Q: What does BEEF-vdW on rev-vdW-DF2 geometries give for an ordered monolayer of the carboxylic acid C7HF5O2 (R-COOH → RCOO* + ½ H2, R = pentafluorophenyl) on bare Al(111) (2.9 molecules per nm², 1 per cell) (remark: this kind of calculation missed its lab check; such changes were mostly too negative; a thicker slab binds a little more weakly)?
A: The work function difference (coated minus uncoated) is 0.13 eV.

Q: What does HISS give for a Ga vacancy near the interface of a HfO2 layer on a GaAs(110) substrate (d = 5.0 Å from interface 2 into GaAs, bottom (110) face of GaAs facing HfO2, 4-fold As coordination) (remark: one site in one model; shallow levels aren't counted; the defect moves or rebonds away from this site)?
A: The thermodynamically stable charge state for E_F at the GaAs valence band maximum is 3 e and the stable charge state at the CBM of GaAs is -3 e.

Task: estimate the DFT-HSE06 result for vanadium (V, which isn't a vacancy) on Ge's site in rutile GeO2 (P42/mnm) (in its lowest form at each charge) (remark: not checked against measurements).
Answer: minimum eigenvalue of the elastic dipole tensor P(q = +1), electron chemical potential at the VBM (positive for a defect that expands the host) -1.6 eV, intermediate principal value of the elastic dipole tensor (positive = expansive) for charge state +1, Fermi level at the VBM 0.3 eV and highest principal component of the elastic dipole tensor, P_max (charge state +1, Fermi level at the valence band maximum, positive for expansion of the host) 6.4 eV

Q: What does LAK on r2SCAN geometries give for an O atom (bonded to 3 In and 1 Zn at 2.12 to 2.35 Å) in amorphous ternary oxide containing indium and zinc in a mole ratio of 5 to 1 (defect-free quenched configuration #4) (remark: such values missed their lab check; a learned potential made the glass)?
A: The electric quadrupole coupling constant C_Q of the O-17 nucleus is -3.17 MHz.

Q: What does r2SCAN on r2SCAN+rVV10 geometries give for a surface Hf atom (bonded to 3 O and 4 F, and to N of the adsorbate; 2.1 Å below the adsorbate-free surface's top heavy atom) beside intact adsorbed NH3 on fluorinated monoclinic HfO2(-111) surface (18.3 F/nm²) (adsorbate coverage of 0.76 per nm²) (remark: the surface is metastable, as it has a lower form; a bond of the surface opens)?
A: The Bader atomic charge q(Hf) in the electronic ground state is 2.71 e and the final-state partial charge on Hf from Bader analysis, including the charge of the core hole is 2.89 e.

Q: What does binary-encounter-Bethe (BEB) theory on G0W0 levels//ωB97X-D3(BJ) give for gaseous SeH(NHMe) (name: hydrido(methylamido)selenium) (remark: not checked against measurements)?
A: The total electron-impact ionization cross section Q_ion(70 eV) is 10.4 Å², the total electron-impact ionization cross section Q_ion(100 eV) is 9.94 Å², the total electron-impact ionization cross section Q_ion(200 eV) is 7.65 Å², the total electron-impact ionization cross section Q_ion(500 eV) is 4.38 Å² and the total electron-impact ionization cross section Q_ion(1000 eV) is 2.63 Å².

Q: What does PBEsol at r2SCAN's lattice give for a complex of a C substitutional on Al and a La substitutional on Al in α-alumina (R-3c, rhombohedral) (charge state +2, C1 symmetry)?
A: The mean separation of the defect's carbon atom from 3 neighbouring oxygen atoms is 1.298 Å.

Task: estimate the harmonic transition-state theory on optB88-vdW//rev-vdW-DF2 result for the reaction SiHCl3* → SiHCl2* + Cl* on Si-terminated CoSi2(111) precovered with 6.3 CH2CHCH2 per nm² (1.12 nm² cell) (remark: the same calculation in rev-vdW-DF2 missed its lab check on clean surfaces' barriers; the surface itself rearranges; the layer rearranges into a higher form than its reference, and a lower one may exist; an adsorbed state may be short-lived; the search may have missed a lower arrangement of the layer; the barrier may be too low, as DFT didn't follow the whole path).
Answer: base-10 logarithm of the per-site reverse rate constant in s⁻¹ at 300 °C and unit coverages -7.4

Task: estimate the HSE06-D3(BJ)//r2SCAN+rVV10 result for the reaction O-H* + POCl3 → O-POCl2* + HCl (first ligand exchange) on α-cristobalite SiO2(101) with 4.9 single silanols per nm² (1.63 nm² cell).
Answer: theoretical thin-slab band gap including surface states before the reaction 7.75 eV, highest occupied level of the slab relative to the vacuum level before the reaction -9.19 eV, slab LUMO energy relative to vacuum before the reaction step -1.44 eV, theoretical band gap E_g of the thin slab with surface states at the transition-state geometry 5.14 eV, theoretical gap between the highest occupied and lowest unoccupied levels of the reacted thin slab (surface states included, any gaseous product removed) 7.06 eV and vacuum-aligned highest occupied eigenvalue of the slab in the final state without any gas-phase product -8.84 eV

Q: What does DFT-PBEsol give for an individual tungsten adatom on a two-monolayer pseudomorphic copper film on Rh(111) (remark: not checked against measurements; a lower site may have been missed; the adatom is metastable, as it's lower once it enters or rearranges the surface; it's partly embedded in the top layer; functionals disagree on its spin; the added element's arrangement is assumed)?
A: The minimum activation energy for surface diffusion by hopping is 0.441 eV and the exchange diffusion barrier with a surface atom is 0.178 eV.

Q: What does HSE06 on r2SCAN geometries give for an O atom (bonded to 1 Ga and 3 Zn; 3.50 Å from the defect) at interstitial H (charge -1; as a hydroxyl; nearest metals Zn at 2.2 Å, In at 2.4 Å, In at 2.6 Å, Zn at 2.7 Å and Zn at 2.8 Å) in amorphous In-Ga-Zn oxide (In:Ga:Zn = 2:1:3) (remark: such values missed their lab check; a learned potential made the glass; it may ionize in a larger cell; metals trap two of the electrons, and in HSE06 such forms are almost never as stable as charge +1)?
A: The electric quadrupole coupling constant C_Q of the O-17 nucleus is 2.18 MHz.

Q: What does ωB97M-V/SMD//B3LYP-D4 with no outer waters give for [NiCl4(H2O)2]⁻(aq) (octahedral coordination, spin doublet)?
A: The q_IAO(Ni) is 1.28 e, the average IAO charge per Cl ligand is -0.60 e, the IAO group charge averaged over the water ligands is 0.07 e, the intrinsic atomic orbital (IAO) charge of the most positive hydrogen is 0.420 e and the integrated spin density on Ni is 1.19.

Task: estimate the rev-vdW-DF2 result for the reaction Al(CH3)2(Cp)* → Al(CH3)(Cp)* + CH3* on Al-terminated NiAl(100) (remark: this method missed its lab check).
Answer: E_TS relative to the gas-phase reactant -2.21 eV

Task: estimate the r2SCAN+rVV10 result for the etch step (*Ge)2GeF2 + H2O(g) → (*Ge)GeF2(OH) + *GeH (H2O breaking the Ge-Ge back bond; once the site has reacted with 1 F2) on Ge(111), with one F on each top Ge atom (1.25 nm² cell) (remark: an adsorbed atom starts beneath the surface).
Answer: bond length d_Ge–O in the product for the bond formed in the reaction 1.77 Å and bond length d_Ge–H in the product for the bond formed in the reaction 1.50 Å

Q: What does DFT-r2SCAN give for ZrO2 (P42/nmc) (tetragonal structure, in tension along [110], other stresses relaxed) (remark: past the first instability in r2SCAN)?
A: The strain energy at 35% tensile strain is 1297.3 meV per atom, the strain energy at 37.5% tensile strain is 1456.9 meV per atom, the strain energy at 40% tensile strain is 1621.8 meV per atom, the strain energy at 42.5% tensile strain is 1791.3 meV per atom, the strain energy at 45% tensile strain is 1964.2 meV per atom and the strain energy at 47.5% tensile strain is 2139.2 meV per atom.

Task: estimate the DFT-r2SCAN result for Zr at the Σ13 (431)[-111] symmetric tilt grain boundary in bcc Mo (substituting for Mo 2.9 Å from the boundary plane, one solute atom per 1.01 nm²) (remark: this method missed its lab check).
Answer: segregation energy relative to a substitutional site in bulk Mo (negative = favorable segregation) 0.13 eV